According to r²SCAN + spin-orbit coupling, n-type conduction in tetragonal BeGeSb₂ [No. 122] (remark: The undoped crystal's own electrons and holes change the coefficient by 10 μV/K or more up to 10¹⁹ per cm³ at 300 K, up to 10¹⁹ at 600 K and up to 10²⁰ at 900 K, and the second set's often at heavier doping and lower temperature too. Those values, of which some even have their sign reversed, hang on the gap, and on giving electrons and holes the same relaxation time. r2SCAN usually makes a gap too narrow. HSE06 gives these bands a gap of 0.36 eV) has a S (900 K, doping 1e+18 cm⁻³) of 21 μV K⁻¹, a S (900 K, doping 1e+19 cm⁻³) of -6 μV K⁻¹, a S (900 K, doping 1e+20 cm⁻³) of -143 μV K⁻¹ and a S (900 K, doping 1e+21 cm⁻³) of -103 μV K⁻¹.
At the r²SCAN + spin-orbit coupling level, n-type conduction in monoclinic BaTe₂F₁₀ [No. 15] shows a S (900 K, doping 1e+18 cm⁻³) of -725 μV K⁻¹, a S (900 K, doping 1e+19 cm⁻³) of -527 μV K⁻¹, a S (900 K, doping 1e+20 cm⁻³) of -329 μV K⁻¹ and a S (900 K, doping 1e+21 cm⁻³) of -137 μV K⁻¹.
At the r²SCAN + spin-orbit coupling level, n-type conduction in monoclinic TbCl₂F [No. 15] shows a S (900 K, doping 1e+18 cm⁻³) of -798 μV K⁻¹, a S (900 K, doping 1e+19 cm⁻³) of -600 μV K⁻¹, a S (900 K, doping 1e+20 cm⁻³) of -402 μV K⁻¹ and a S (900 K, doping 1e+21 cm⁻³) of -209 μV K⁻¹.
At the HSE06 + spin-orbit coupling level, n-type conduction in trigonal Ba₃Ge₆O₉N₄ [No. 143] shows a S (900 K, doping 1e+18 cm⁻³) of -519 μV K⁻¹, a S (900 K, doping 1e+19 cm⁻³) of -323 μV K⁻¹ and a S (900 K, doping 1e+20 cm⁻³) of -144 μV K⁻¹.
At the HSE06 + spin-orbit coupling level, n-type conduction in tetragonal Pb₄ZrTi₃O₁₂ (PZT 25/75) [No. 107] shows a S (900 K, doping 1e+18 cm⁻³) of -718 μV K⁻¹, a S (900 K, doping 1e+19 cm⁻³) of -519 μV K⁻¹, a S (900 K, doping 1e+20 cm⁻³) of -322 μV K⁻¹ and a S (900 K, doping 1e+21 cm⁻³) of -129 μV K⁻¹.
At the HSE06 + spin-orbit coupling level, n-type conduction in triclinic Cu₂InAlSeS₃ [No. 1] shows a S (900 K, doping 1e+18 cm⁻³) of -437 μV K⁻¹, a S (900 K, doping 1e+19 cm⁻³) of -245 μV K⁻¹ and a S (900 K, doping 1e+20 cm⁻³) of -94 μV K⁻¹.
At the r²SCAN + spin-orbit coupling level, n-type conduction in monoclinic Ca₂Pd(PO₄)₂ [No. 12] shows a S (900 K, doping 1e+18 cm⁻³) of -785 μV K⁻¹, a S (900 K, doping 1e+19 cm⁻³) of -587 μV K⁻¹, a S (900 K, doping 1e+20 cm⁻³) of -388 μV K⁻¹ and a S (900 K, doping 1e+21 cm⁻³) of -182 μV K⁻¹.
At the r²SCAN + spin-orbit coupling level, n-type conduction in hexagonal Rb₂TiSi₃O₉ [No. 176] (remark: The electrons are so heavy that they may hop rather than move in bands, which the calculation assumes) shows a S (900 K, doping 1e+18 cm⁻³) of -860 μV K⁻¹, a S (900 K, doping 1e+19 cm⁻³) of -662 μV K⁻¹, a S (900 K, doping 1e+20 cm⁻³) of -463 μV K⁻¹ and a S (900 K, doping 1e+21 cm⁻³) of -262 μV K⁻¹.